Compound & Symmetry & Method & Remark & Result \\
\hline
AlH$_6$K$_2$Li & No. 225 & DFT-LDA & doubtful: it includes the strain energy of another functional's geometry & formation energy from the elements -0.4 eV/atom \\
In2GaAl2N5 & I-4m2 & hybrid DFT (HSE06) & - & calculated E$_g$ (direct) 2.157 eV \\